At the transition-state theory on ωB97M-V//r²SCAN+rVV10 level, the reaction O-Sb(OEt)2* + H2O → O-Sb(OH)(OEt)* + EtOH (co-reactant's ligand exchange; following O-H* + Sb(OEt)3 → O-Sb(OEt)2* + EtOH; the grafted Sb is bonded to one O of the surface) on α-cristobalite SiO₂(101) surface with a single-silanol density of 4.9 nm⁻² (1.63 nm² supercell) (remark: r2SCAN+rVV10 missed its lab check on barriers; the products lie above the transition state) shows a log10 of the rate constant of crossing the barrier in s⁻¹ (from the adsorbed state, 300 °C) of 4.6 and a log10 of the rate constant of crossing the barrier in s⁻¹ (from the adsorbed state, 400 °C) of 5.8.
According to harmonic transition-state theory on r²SCAN+rVV10//rev-vdW-DF2, the SiH₃N(CH₃)₂* → N(CH₃)₂* + SiH₃* step on a mixed Co/Si-terminated CoSi(100) slab carrying 1.9 co-adsorbed Cp per nm² (supercell area of 1.56 nm²) (remark: the same calculation in rev-vdW-DF2 missed its lab check on clean surfaces' barriers; it may split as it lands; the slab's lower magnetic state isn't used; may be too fast, as any rise to the separated fragments isn't counted) has a log10 of the forward rate constant in s⁻¹ (200 °C) of 1.1, a log10 of the forward rate constant in s⁻¹ (300 °C) of 3.2 and a log10 of the forward rate constant in s⁻¹ (400 °C) of 4.7.
According to PBEsol on HSE06 geometries, an O vacancy with added S (charge 0; 0.6 Å into the amorphous Al2O3 from the interface; nearest its centre are S at 0.0 Å, Al at 2.3 Å and Al at 2.3 Å) in a stack of amorphous Al2O3 on amorphous InGa3Zn2O8 (remark: atoms' shifts narrowly missed their lab check; one small model of the interface; includes a wider rearrangement of the stack) has an initial-state Al 2p binding-energy shift caused by the defect (one atom 2.3 Å from the defect's centre, the lower in value of 2 sorts there) of -0.22 eV, an initial-state Al 2p binding-energy shift caused by the defect (one atom 2.3 Å from the defect's centre, the higher in value of 2 sorts there) of 0.16 eV, an initial-state Ga 2p binding-energy shift caused by the defect (one atom 2.5 Å from the defect's centre) of 0.05 eV, an initial-state O 1s binding-energy shift caused by the defect (one atom 2.8 Å from the defect's centre) of -0.70 eV, an initial-state Al 2p binding-energy shift caused by the defect (one atom 2.9 Å from the defect's centre) of 0.23 eV and an initial-state In 3d binding-energy shift caused by the defect (one atom 2.9 Å from the defect's centre) of 0.10 eV.
At the DFT (r2SCAN) level, Hf migration by the vacancy mechanism in Ta in Im-3m (on Ta's site, paired with a vacancy of Ta) shows a Bader charge of Hf (at the transition state) of 0.98 e, a magnetic moment of Hf (at the transition state) of 0 μB, a relaxation volume (at the transition state) of -4.0 Å³ and a shortest Hf-Ta distance (at the transition state) of 2.88 Å.
According to r²SCAN on r²SCAN+rVV10 geometries, the adsorbed product of the step Co(CO)3(NO) → Co(CO)2(NO)* + CO on hydroxylated monoclinic HfO2(-111), with 2.3 terminal OH and 2.3 bridging OH per nm² (coverage 0.76 per nm²) (remark: the product may have lower forms) has a shift of the vacuum level by the adsorbate (relative to the adsorbate-free surface) of 0.37 eV.
According to hybrid DFT (HSE06), Ca on Y's site next to a vacancy of O in cubic Y2O3 in Ia-3 (charge 0, spin 1/2, on the Y site with 6 O at a mean 2.28 Å, about C1 symmetry, nucleus: O with 4 Y at 2.23 to 2.30 Å, 2.23 Å from the atom with the most spin) has a net p spin on the atom (in its PAW sphere) of 0.008 electrons.
At the RPBE//rev-vdW-DF2 level, the reaction Rh(cod)(Cp)* + H* → Rh(cod)* + CpH* on Rh(100) (cod: 1,5-cyclooctadiene) (remark: this method puts whole depositions too far uphill) shows a reaction energy (each species adsorbed separately) of -1.22 eV.
According to DFT (r2SCAN), a Ga atom (bonded to 4 O; 3.86 Å from the defect) (the higher in shift of 2 such) at an O vacancy with one H 3.0 Å away (charge -1; as H on metal; the missing O was bonded to 1 In and 2 Zn; the metals nearest to the vacant site are In at 1.5 Å, Zn at 1.7 Å, Zn at 2.6 Å, Ga at 3.1 Å and Zn at 3.1 Å) in In-Ga-Zn oxide (amorphous, 1:1:4 metal atomic ratio) (remark: not checked against measurements; a learned potential made the glass; metals trap two of the electrons, and in HSE06 such forms are almost never as stable as charge +1; without the cell's charged background, about 0.2 eV higher per unit of positive charge; with the core hole its sign may differ) has an initial-state Ga 1s binding-energy shift (relative to its element's mean in the defect-free film) of 0.42 eV and an initial-state Ga 1s binding-energy shift (relative to the same atom without the defect) of -0.03 eV.
At the harmonic transition-state theory on r²SCAN+rVV10//rev-vdW-DF2 level, the fragmentation of surface-bound Co(CH₂CHCH₂)(CO)₃ into Co(CH₂CHCH₂)(CO)₂ and CO adsorbates on Si-terminated CoSi₂(111) after preadsorption of 8.1 × 10¹⁴ Cl atoms/cm² (supercell area of 1.49 nm²) (remark: the same calculation in rev-vdW-DF2 missed its lab check on clean surfaces' barriers; the layer rearranges into a higher form than its reference, and a lower one may exist; the barrier may be far too high, as the top wasn't joined to the reactant; any barrier to entering the layer is left out; no saddle, as the path falls straight to the products; may be too fast, as any rise to the separated fragments isn't counted) shows a log10 of the reaction probability per collision from the gas (300 °C, if the layer doesn't block it) of -6.4.
At the HSE06 on r²SCAN geometries level, cubic BN (F-43m) doped with Si on 3.12% of the N sites (2.7×10²¹ cm⁻³) (ordered neutral dopants, r2SCAN lattice parameters of the pristine host, site symmetry 3m, spin-orbit coupling neglected) (remark: not checked against measurements; another form is close in energy, and other methods may prefer it) shows a shift on doping of the lowest level into which the valence band edge splits (majority spin) of -0.503 eV, a spectral weight of the lowest level into which the valence band edge splits (majority spin) of 21 %, a shift on doping of the second-lowest level into which the valence band edge splits (majority spin) of -0.444 eV, a spectral weight of the second-lowest level into which the valence band edge splits (majority spin) of 48 %, a shift on doping of the third-lowest level into which the valence band edge splits (majority spin) of 1.441 eV and a spectral weight of the third-lowest level into which the valence band edge splits (majority spin) of 11 %.
At the DFT (PBEsol) level, Sr-substituted polar orthorhombic Hf₀.₅Zr₀.₅O₂ with Sr on 3.12% of cation sites and 1.56% of the O sites vacant to compensate it ((001) thin film, in-plane biaxial strain +1%, one Zr₁₆Hf₁₅SrO₆₃ quasirandom supercell, homogeneous ferroelectric switching with the path passing through the tetragonal polymorph) (remark: the same calculation in r2SCAN+rVV10 missed its lab check; real films switch at far lower fields) shows an intrinsic coercive field from the path's steepest slope (forward) of 11.0 MV/cm and an intrinsic coercive field from the path's steepest slope (backward) of 7.9 MV/cm.
According to HSE06 ΔSCF on r²SCAN geometries, the carbon-gallium pair (Cᵢ–Ga_{Si}) in 4H-silicon carbide (4H polytype, charge -1, on the Si site with 4 C at 1.88 to 1.89 Å and the C site with 4 Si at 1.88 to 1.90 Å, atom: Ga with 5 C at 1.97 to 2.15 Å, part of the defect) (remark: such values missed their lab check, which had only other elements) has a core-level Ga 2p binding-energy shift (relative to Ga on Si's site at charge -1) of 0.61 eV.
At the hybrid DFT (HSE06) level, interstitial O near the interface of Al2O3 on cation-terminated In0.5Ga0.5As(001) (0.7 Å into the In0.5Ga0.5As from interface 2, the lower cation-terminated (001) face of In0.5Ga0.5As against Al2O3, bonded to 1 Al + 1 Ga + 1 In at charge 0, bonded to 1 Al + 1 Ga at charge -2) (remark: one site in one model; a metastable level; the defect moves or rebonds away from this site; not converged with the cell's size; this method missed its lab check; includes rebonding) shows a mass-weighted displacement ΔQ between the charge states (-1/-2) of 22.2 amu^½ Å.
At the hybrid DFT (HSE06) level, chromium at the indium position (Cr_{In}) in zinc-blende indium(III) phosphide (total magnetic moment 2 μB for q = +1 and 3 μB for q = 0) (remark: may be a broken-symmetry spin state; such barriers missed their lab check, and real ones can be far lower) shows a Marcus capture barrier (electron capture at charge +1) of 1.18 eV, a classical capture barrier from the configuration-coordinate curves (hole capture at charge 0) of 0.00 eV and a Marcus capture barrier (hole capture at charge 0) of 0.00 eV.
At the PBEsol on rescaled r²SCAN geometries level, a freestanding 1.34-nm-thick (100)-oriented thin film of tantalum monocarbide in No. 225 (6-atomic-layer film with current flowing along [001] at 300 K) (remark: not checked against measurements) shows a ballistic conductance per width of 15.0 G₀/nm, a ballistic conductance per cross-sectional area of 0.872 ×10¹⁵ S/m², a ratio to the bulk's ballistic conductance per area of 0.917 and a ratio to the bulk's conductivity (at the same constant relaxation time) of 0.819.
According to r²SCAN+rVV10 on r²SCAN geometries, the recoil ejection of O from the surface of bare hexagonal La2O3(0001) (kick along the outward normal to the O atom, which has 3 O-La bonds to the surface and is outermost, 1.20 nm² cell at 0 K) (remark: not checked against measurements; may be of another electronic state than r2SCAN's) has a frozen-atom removal energy (to take neutral O far away with every atom frozen) of 9.95 eV.
At the HSE06//r²SCAN+rVV10 level, GaN(10-10), with one NH2 on each top Ga and one H on each top N, after replacing 2.0 NH2 per nm² by Br (0.99 nm² cell) shows a shift of the vacuum level from the unmodified surface (against the potential deep in the slab) of 0.87 eV.
At the r²SCAN+rVV10 level, the reaction Zn-O + HF → Zn-F + H-O of one molecule with one Zn-O bond in Zn₂SiO₄ with an amorphous structure (at one 1.95 Å bond picked as typical, with the attacked Zn bonded to 4 O, and the leaving O to 1 Si and 2 Zn at angles of 109° and 135° to the bond, before the molecule comes) (remark: a learned potential made the glass) shows a Bader charge of the attacked Zn of 1.37 e and a Bader charge of the leaving O of -1.47 e.
According to r²SCAN molecular dynamics, the recoil ejection of OH from the surface of reconstructed amorphous Al₂O₃ with OH (single trajectory, recoil energy 7.591 eV, whole OH group kicked along the outward surface normal, 1 O–Al bond to the surface, group's O atom 0.41 Å below the topmost atom, 1.11 nm² cell, 0 K) (remark: a learned potential made the glass) has a largest displacement in the slab (as the OH comes clear) of 0.83 Å.
According to DFT (r2SCAN), a Zn atom (bonded to 4 O at 1.88 to 2.07 Å) in amorphous indium-zinc oxide (1:2 In:Zn) (no defects, quench #4) (remark: such values missed their lab check; a learned potential made the glass) has a quadrupole coupling C_Q of ⁶⁷Zn of 30.5 MHz and a field-gradient asymmetry η of 0.70.
At the RPBE ΔSCF on r²SCAN+rVV10 geometries level, a Sn atom (bonded to 2 N, and to 2 Si of the surface) of intact adsorbed Sn(NMe2)4 on bare C54-TiSi2(001) (coverage 0.64 per nm²) (remark: not checked against measurements; the thin slab distorts; the surface is metastable, as it has a lower form; partly dissociated, with a bond stretched by over 18%; at best metastable, as a reacted form is lower) shows a core-level Sn 3d5/2 binding-energy shift (relative to Sn bonded to 4 N in gaseous Sn(NMe2)4, after adding the adsorbate-free surface's work function) of -1.97 eV.
At the hybrid DFT (HSE06) level, P21/c-phase HfO₂ with 12.5% of cation sites Y, 6.25% of cation sites Ge and 3.12% of O sites vacant to compensate charge (fully relaxed, single Hf₂₆Y₄Ge₂O₆₂ SQS) shows a mean static permittivity (at fixed strain) of 16.8, a lowest principal static permittivity (at fixed strain) of 14.5, a middle principal static permittivity (at fixed strain) of 17.1 and a highest principal static permittivity (at fixed strain) of 18.6.
According to PBEsol ΔSCF on r²SCAN+rVV10 geometries, a surface Ru atom (bonded to 3 H and 9 Ru, and to Al of the adsorbate; 0.1 Å above the adsorbate-free surface's top heavy atom) beside intact adsorbed AlMeCl2 on Ru(0001) fully covered with fcc-site H (adsorption density 0.99 nm⁻²) (remark: its lab check passed, but had no case like this) has a core-level Ru 3d5/2 binding energy (from the Fermi level, calibrated to one measured line) of 279.73 eV and a core-level Ru 3d5/2 binding-energy shift (relative to the substrate's own line) of -0.26 eV.
According to DD-PBE0, a-In-Sc-O (In:Sc = 5:1) containing an H_i defect (remark: a learned potential made the glass; not checked against measurements; in r2SCAN it would probably ionise first at some sites) has a standard deviation over sites of the lowest single-hop barrier (charge -1, H moves among the metals) of 0.35 eV.